| formula | symmetry | theory | heat of formation [eV atom⁻¹] |
|---|---|---|---|
| MgSnF<sub>6</sub> | P312, no. 149 | hybrid DFT (HSE06) | -3.01 |
| La<sub>3</sub>TaS<sub>7</sub> | Cmcm, no. 63 | SevenNet-l3i5 (machine-learned potential) | -1.78 |